Relaxed structures from a DFT study of In on B's site at the B core of the 90° Shockley partial in BAs (F-43m)

They can include metastable forms and reference structures, such as a clean host or a free molecule. Learned potentials proposed many of the starting structures, and made any amorphous part.

The defect in the dipole's cell (As288B287In, charge -2), relaxed in r2SCAN:
576
Lattice="16.5858 -16.6472 0.0114 18.557 16.6472 -0.0169 0 0 13.5337" pbc="T T T"
As 17.326 -14.205 0.031
B 19.233 -13.49 0.029
As 13.282 -11.459 0.023
As 19.15 -11.42 0.021
B 15.236 -10.747 0.025
B 21.062 -10.691 0.014
As 9.284 -8.69 0.02
As 15.208 -8.665 0.02
As 21.036 -8.643 0.011
B 11.264 -7.981 0.008
B 17.165 -7.967 0.019
As 17.19 -5.891 0.02
As 22.978 -5.924 0.004
B 24.916 -5.293 0.015
B 7.206 -5.221 0.022
B 13.287 -5.19 0.017
B 19.151 -5.197 0.016
As 24.942 -3.268 0.016
As 6.901 -3.167 0.035
As 30.626 -3.2 0.007
As 13.381 -3.104 0.019
As 19.238 -3.124 0.02
B 26.855 -2.6 0.002
B 3.194 -2.426 0.033
B 15.382 -2.421 0.019
B 21.201 -2.437 0.013
As 21.379 -0.363 0.01
As 15.578 -0.344 0.033
B 17.561 0.348 0.021
B 23.362 0.291 -0.004
B 0.989 0.355 0.045
As 17.79 2.42 0.016
As 29.967 2.368 0.026
As 6.449 2.554 0.008
As 12.054 2.551 0.022
B 19.778 3.111 0.016
B 31.923 3.109 0.02
B 13.993 3.174 0.009
As 25.841 5.118 -0.01
As 14.072 5.227 0.005
As 19.882 5.183 0.011
B 27.838 5.831 0.004
B 16.016 5.903 0.006
B 21.863 5.86 0.012
As 21.89 7.939 0.01
As 16.049 7.964 0.004
B 12.194 8.637 -0.006
B 23.853 8.618 0.009
B 17.989 8.659 0.005
As 12.184 10.67 -0.008
As 17.97 10.73 0.005
As 23.828 10.7 0.009
B 14.096 11.39 -0.003
B 19.907 11.43 0.007
As 19.822 13.508 0.01
B 15.927 14.182 0.01
As 32.273 -0.382 0.053
As 2.984 -0.333 0.07
B 30.259 0.294 0.057
B 6.658 0.487 0.073
B 11.59 0.558 0.301
B 9.928 0.621 0.988
As 9.327 2.586 1.541
B 7.359 5.984 1.645
As 14.41 -14.221 1.72
B 16.334 -13.502 1.721
As 16.24 -11.431 1.715
As 22.032 -11.372 1.701
B 12.259 -10.797 1.714
B 18.173 -10.727 1.712
As 12.245 -8.69 1.709
As 18.143 -8.656 1.709
As 23.932 -8.634 1.679
B 8.292 -7.973 1.713
B 14.22 -7.979 1.715
B 20.082 -7.951 1.705
B 25.875 -7.992 1.695
As 25.875 -5.965 1.7
As 14.248 -5.886 1.718
As 20.104 -5.888 1.707
As 8.295 -5.845 1.71
B 27.81 -5.324 1.693
B 10.335 -5.209 1.713
B 16.227 -5.196 1.715
B 22.052 -5.205 1.698
As 27.809 -3.304 1.681
As 16.319 -3.116 1.722
As 22.125 -3.138 1.705
B 29.7 -2.567 1.725
B 24.076 -2.479 1.699
B 12.499 -2.384 1.75
B 18.301 -2.424 1.715
As 24.215 -0.395 1.721
As 18.476 -0.349 1.722
B 20.466 0.339 1.716
B 26.2 0.277 1.663
B 33.243 0.343 1.708
B 14.692 0.36 1.735
As 26.736 2.3 1.691
As 14.895 2.437 1.705
As 20.736 2.407 1.707
As 3.632 2.464 1.715
B 28.87 2.968 1.706
B 16.857 3.124 1.707
B 22.775 3.072 1.706
B 5.499 3.228 1.7
B 11.183 3.325 1.685
As 28.828 5.105 1.702
As 16.96 5.195 1.7
As 22.852 5.158 1.702
As 11.208 5.325 1.689
B 24.859 5.819 1.703
B 13.145 5.944 1.693
B 18.922 5.887 1.701
As 24.874 7.939 1.699
As 13.16 7.978 1.692
As 18.958 7.962 1.699
B 15.09 8.661 1.694
B 20.916 8.654 1.7
As 15.071 10.715 1.693
As 20.898 10.738 1.703
B 16.991 11.42 1.697
B 22.849 11.446 1.705
As 16.914 13.487 1.697
B 18.822 14.2 1.701
As 18.621 16.292 1.703
As 4.181 -3.107 1.757
B 6.107 -2.369 1.774
As 29.439 -0.544 1.835
As 12.729 -0.293 1.779
B 3.953 0.383 1.779
As 10.536 -3.148 1.862
As 6.012 -0.253 1.865
As 9.838 -0.243 3.03
As 27.151 -0.592 3.232
B 8.344 3.299 3.256
As 8.327 5.317 3.315
As 17.332 -14.203 3.415
B 19.239 -13.484 3.414
As 13.293 -11.457 3.405
As 19.154 -11.416 3.404
B 15.243 -10.745 3.405
B 21.071 -10.697 3.398
As 9.283 -8.699 3.405
As 15.214 -8.666 3.404
As 21.046 -8.641 3.395
B 11.266 -7.999 3.414
B 17.169 -7.966 3.401
B 22.979 -7.951 3.377
As 11.288 -5.904 3.413
As 17.196 -5.891 3.403
As 22.994 -5.904 3.387
B 24.938 -5.254 3.384
B 13.278 -5.181 3.418
B 19.155 -5.192 3.399
B 7.306 -5.118 3.407
As 24.97 -3.208 3.39
As 30.651 -3.218 3.413
As 19.247 -3.121 3.403
As 7.294 -2.982 3.397
B 26.91 -2.594 3.375
B 3.158 -2.434 3.428
B 15.389 -2.413 3.435
B 21.209 -2.432 3.4
B 9.445 -2.313 3.363
As 21.394 -0.361 3.409
As 32.374 -0.375 3.408
As 2.962 -0.338 3.426
B 23.374 0.286 3.445
B 30.431 0.296 3.401
B 0.992 0.357 3.407
B 11.781 0.397 3.444
B 17.551 0.353 3.427
As 23.724 2.35 3.418
As 17.792 2.425 3.401
As 30 2.363 3.386
As 12.023 2.485 3.372
As 6.465 2.57 3.393
B 25.817 2.981 3.422
B 13.973 3.142 3.393
B 19.783 3.117 3.396
B 31.941 3.117 3.387
As 25.845 5.105 3.411
As 14.061 5.209 3.385
As 19.889 5.193 3.392
B 27.838 5.824 3.396
B 16.009 5.89 3.39
B 21.876 5.876 3.391
B 10.251 5.978 3.374
As 10.253 8.002 3.382
As 16.044 7.955 3.387
As 21.91 7.966 3.389
B 12.196 8.647 3.384
B 17.985 8.652 3.391
B 23.888 8.664 3.388
As 12.189 10.682 3.384
As 17.966 10.723 3.39
As 23.882 10.777 3.389
B 14.11 11.38 3.396
B 19.9 11.425 3.393
As 19.804 13.5 3.402
B 15.95 14.18 3.393
As 13.392 -3.079 3.455
As 15.554 -0.335 3.454
B 6.917 0.569 3.694
B 8.562 0.557 4.404
As 9.183 2.527 4.926
B 7.369 5.975 5.029
As 14.408 -14.225 5.105
B 16.333 -13.506 5.106
As 16.24 -11.434 5.099
As 22.037 -11.375 5.092
B 12.288 -10.774 5.1
B 18.173 -10.729 5.095
As 12.265 -8.688 5.096
As 18.143 -8.659 5.092
As 23.939 -8.632 5.063
B 8.289 -7.977 5.094
B 14.231 -7.975 5.097
B 20.08 -7.953 5.085
B 25.876 -7.967 5.078
As 8.291 -5.853 5.095
As 14.258 -5.888 5.099
As 20.104 -5.893 5.087
As 25.88 -5.933 5.083
B 27.818 -5.291 5.085
B 16.237 -5.197 5.097
B 22.047 -5.208 5.079
B 10.282 -5.142 5.083
As 27.816 -3.258 5.086
As 22.128 -3.155 5.085
As 4.217 -3.122 5.095
As 16.344 -3.119 5.106
As 10.299 -3.011 5.093
B 24.063 -2.493 5.085
B 29.689 -2.504 5.089
B 6.158 -2.37 5.091
B 12.359 -2.351 5.137
B 18.318 -2.422 5.098
As 24.367 -0.473 5.09
As 29.582 -0.401 5.091
As 18.497 -0.347 5.101
B 20.47 0.346 5.093
B 27.583 0.267 5.084
B 33.28 0.342 5.1
B 3.843 0.374 5.129
As 26.987 2.302 5.085
As 14.882 2.44 5.095
As 20.73 2.415 5.089
As 3.636 2.466 5.094
B 16.855 3.122 5.09
B 22.751 3.092 5.087
B 28.955 3.061 5.086
B 5.519 3.225 5.092
B 11.124 3.18 5.059
As 11.173 5.24 5.06
As 16.96 5.196 5.085
As 22.846 5.173 5.085
As 28.881 5.151 5.082
B 24.846 5.843 5.083
B 13.119 5.902 5.075
B 18.925 5.887 5.084
As 13.146 7.952 5.074
As 18.962 7.962 5.082
As 24.872 7.953 5.081
B 15.085 8.637 5.079
B 20.921 8.654 5.083
As 15.074 10.69 5.08
As 20.902 10.736 5.082
B 16.992 11.414 5.083
B 22.854 11.441 5.081
As 16.921 13.485 5.088
B 18.829 14.198 5.094
As 18.658 16.294 5.098
As 5.795 -0.284 5.175
As 12.495 -0.259 5.247
B 14.575 0.371 5.154
As 8.672 -0.265 6.415
B 9.139 -2.332 6.682
B 23.371 0.287 6.735
B 25.817 2.982 6.748
B 8.342 3.267 6.657
As 8.318 5.297 6.713
B 10.247 5.957 6.747
As 17.334 -14.205 6.801
B 19.241 -13.49 6.795
As 13.295 -11.464 6.789
As 19.155 -11.418 6.786
B 15.244 -10.747 6.791
B 21.068 -10.688 6.776
As 9.283 -8.694 6.785
As 15.216 -8.667 6.787
As 21.044 -8.636 6.775
B 11.262 -7.983 6.775
B 17.171 -7.967 6.784
B 22.976 -7.943 6.755
As 11.28 -5.872 6.761
As 17.199 -5.892 6.785
As 22.993 -5.9 6.766
B 24.937 -5.251 6.779
B 7.257 -5.172 6.786
B 13.275 -5.183 6.783
B 19.157 -5.193 6.78
As 24.969 -3.208 6.78
As 30.645 -3.219 6.769
As 7.191 -3.078 6.784
As 13.365 -3.092 6.786
As 19.256 -3.121 6.784
B 26.91 -2.594 6.795
B 3.215 -2.428 6.804
B 15.379 -2.416 6.785
B 21.214 -2.433 6.775
As 21.392 -0.361 6.775
As 32.367 -0.376 6.784
As 2.998 -0.335 6.848
As 15.58 -0.34 6.798
B 30.425 0.296 6.785
B 1.009 0.355 6.826
B 6.736 0.399 6.847
B 17.565 0.351 6.786
As 17.793 2.424 6.783
As 23.724 2.351 6.756
As 29.999 2.362 6.788
As 6.487 2.498 6.774
As 12.059 2.555 6.792
B 19.783 3.116 6.782
B 31.941 3.113 6.785
B 13.996 3.178 6.777
As 25.846 5.108 6.755
As 14.073 5.229 6.772
As 19.888 5.191 6.778
B 27.839 5.827 6.767
B 16.017 5.904 6.775
B 21.872 5.872 6.778
As 10.25 7.989 6.751
As 16.051 7.963 6.774
As 21.904 7.958 6.777
B 12.193 8.64 6.762
B 23.875 8.65 6.775
B 17.992 8.659 6.774
As 12.186 10.677 6.765
As 17.974 10.729 6.775
As 23.858 10.748 6.775
B 14.106 11.377 6.761
B 19.912 11.431 6.777
As 19.836 13.507 6.782
B 15.941 14.179 6.772
As 27.144 -0.592 6.931
B 11.6 0.571 7.069
B 9.947 0.569 7.768
As 10.311 -3.007 8.332
As 9.319 2.555 8.291
As 23.928 -8.627 8.437
B 10.288 -5.137 8.421
As 29.434 -0.542 8.352
B 7.354 5.996 8.397
As 14.41 -14.223 8.489
B 16.333 -13.503 8.489
As 16.24 -11.433 8.481
As 22.035 -11.378 8.456
B 12.262 -10.805 8.472
B 18.174 -10.728 8.477
As 12.249 -8.702 8.463
As 18.144 -8.657 8.474
B 8.292 -7.973 8.477
B 14.221 -7.983 8.475
B 20.082 -7.95 8.468
B 25.874 -7.991 8.455
As 25.875 -5.965 8.461
As 14.249 -5.888 8.474
As 20.106 -5.888 8.47
As 8.293 -5.845 8.47
B 27.809 -5.324 8.476
B 16.231 -5.197 8.475
B 22.053 -5.204 8.463
As 27.808 -3.305 8.491
As 4.239 -3.101 8.498
As 16.335 -3.116 8.473
As 22.128 -3.138 8.468
B 29.697 -2.566 8.456
B 24.078 -2.479 8.473
B 6.202 -2.36 8.517
B 12.41 -2.355 8.453
B 18.311 -2.423 8.471
As 24.216 -0.395 8.456
As 12.73 -0.282 8.537
As 18.48 -0.348 8.486
B 20.47 0.34 8.475
B 26.2 0.276 8.506
B 33.242 0.342 8.482
B 3.959 0.381 8.549
B 14.695 0.364 8.498
As 26.736 2.299 8.478
As 14.898 2.441 8.471
As 20.739 2.409 8.472
As 3.635 2.462 8.48
B 28.869 2.966 8.464
B 16.86 3.126 8.474
B 22.776 3.074 8.469
B 5.506 3.215 8.451
B 11.173 3.312 8.45
As 28.829 5.103 8.46
As 16.962 5.198 8.468
As 22.855 5.161 8.467
As 11.2 5.316 8.455
B 24.859 5.822 8.464
B 13.139 5.938 8.46
B 18.925 5.891 8.468
As 24.878 7.944 8.463
As 13.157 7.975 8.459
As 18.963 7.966 8.467
B 15.087 8.659 8.463
B 20.922 8.661 8.467
As 15.069 10.714 8.463
As 20.907 10.745 8.469
B 16.99 11.419 8.464
B 22.862 11.456 8.469
As 16.911 13.486 8.463
B 18.817 14.199 8.465
As 18.618 16.291 8.482
As 6.027 -0.254 8.641
As 9.844 -0.227 9.81
B 9.441 -2.304 10.019
B 8.327 3.333 9.989
B 11.266 -7.994 10.141
B 22.969 -7.964 10.141
As 11.285 -5.894 10.118
B 24.917 -5.294 10.149
As 13.393 -3.075 10.149
As 32.277 -0.381 10.14
B 30.264 0.293 10.126
As 29.967 2.367 10.146
As 12.024 2.486 10.138
As 8.319 5.34 10.065
B 10.248 5.981 10.136
As 10.251 8.002 10.145
As 17.324 -14.204 10.182
B 19.232 -13.485 10.178
As 13.284 -11.462 10.168
As 19.149 -11.419 10.168
B 15.237 -10.75 10.17
B 21.065 -10.702 10.155
As 9.283 -8.696 10.164
As 15.21 -8.669 10.167
As 21.038 -8.649 10.156
B 17.167 -7.969 10.165
As 17.194 -5.893 10.165
As 22.978 -5.925 10.152
B 13.278 -5.177 10.163
B 19.153 -5.196 10.163
B 7.309 -5.114 10.173
As 24.944 -3.268 10.156
As 30.627 -3.198 10.173
As 19.243 -3.124 10.164
As 7.301 -2.976 10.184
B 26.856 -2.602 10.169
B 3.16 -2.433 10.165
B 15.392 -2.413 10.158
B 21.205 -2.437 10.163
As 21.385 -0.364 10.176
As 2.949 -0.338 10.194
As 15.557 -0.336 10.212
B 23.367 0.292 10.184
B 0.971 0.356 10.183
B 11.79 0.398 10.213
B 17.552 0.353 10.19
As 17.793 2.425 10.167
As 23.72 2.355 10.186
As 6.452 2.595 10.156
B 25.811 3 10.191
B 13.974 3.142 10.159
B 19.784 3.117 10.161
B 31.923 3.107 10.152
As 25.841 5.115 10.174
As 14.061 5.208 10.152
As 19.89 5.194 10.158
B 27.837 5.827 10.157
B 16.009 5.892 10.158
B 21.876 5.877 10.156
As 16.043 7.957 10.155
As 21.911 7.967 10.156
B 12.195 8.643 10.152
B 17.984 8.654 10.157
B 23.889 8.666 10.154
As 12.186 10.674 10.156
As 17.964 10.726 10.157
As 23.885 10.779 10.155
B 14.097 11.392 10.159
B 19.899 11.426 10.157
As 19.803 13.502 10.151
B 15.929 14.183 10.153
As 26.623 -0.589 10.278
B 6.908 0.603 10.444
B 8.554 0.657 11.125
As 10.512 -3.121 11.585
As 9.178 2.599 11.655
As 12.259 -8.673 11.849
As 23.933 -8.637 11.829
B 25.872 -7.98 11.844
As 25.869 -5.953 11.85
B 10.323 -5.192 11.802
B 22.036 -5.227 11.848
As 4.171 -3.122 11.837
B 6.081 -2.364 11.84
B 12.45 -2.371 11.842
B 27.508 0.299 11.85
B 11.126 3.195 11.82
As 28.876 5.161 11.848
As 11.176 5.251 11.826
B 24.844 5.848 11.848
B 13.122 5.906 11.841
B 7.363 5.974 11.793
As 13.148 7.952 11.84
As 18.958 7.959 11.848
As 24.869 7.953 11.848
B 15.082 8.646 11.845
B 20.916 8.649 11.849
As 15.066 10.704 11.845
As 20.895 10.732 11.846
B 16.985 11.421 11.848
B 22.845 11.435 11.844
As 16.907 13.495 11.849
As 14.381 -14.226 11.872
B 16.317 -13.513 11.872
As 16.23 -11.439 11.865
As 22.026 -11.362 11.854
B 12.281 -10.765 11.86
B 18.166 -10.734 11.862
As 18.136 -8.663 11.859
B 8.291 -7.974 11.86
B 14.228 -7.971 11.857
B 20.074 -7.962 11.852
As 14.255 -5.885 11.855
As 20.094 -5.901 11.854
As 8.294 -5.847 11.859
B 27.806 -5.303 11.852
B 16.233 -5.197 11.857
As 27.785 -3.273 11.853
As 22.099 -3.173 11.853
As 16.329 -3.119 11.858
B 24.042 -2.563 11.853
B 29.645 -2.5 11.856
B 18.308 -2.424 11.858
As 24.284 -0.541 11.859
As 29.438 -0.415 11.857
As 5.777 -0.262 11.93
As 18.491 -0.349 11.867
B 20.464 0.345 11.859
B 33.173 0.337 11.866
B 3.829 0.382 11.887
B 14.581 0.366 11.918
As 26.975 2.337 11.851
As 14.882 2.437 11.86
As 20.725 2.414 11.856
As 3.625 2.472 11.857
B 16.854 3.12 11.856
B 22.745 3.091 11.853
B 28.944 3.076 11.852
B 5.498 3.252 11.851
As 16.959 5.194 11.85
As 22.843 5.172 11.851
B 18.923 5.884 11.851
B 18.82 14.201 11.852
As 18.602 16.29 11.863
As 12.509 -0.272 12.003
As 8.564 0.038 13.128
As 26.609 -0.587 13.418
B 8.332 3.28 13.426
B 22.968 -7.962 13.527
As 11.296 -5.877 13.528
In 9.21 -2.292 13.5
As 23.718 2.355 13.522
B 25.811 3.001 13.512
As 8.316 5.304 13.482
B 10.247 5.96 13.516
As 10.25 7.99 13.52
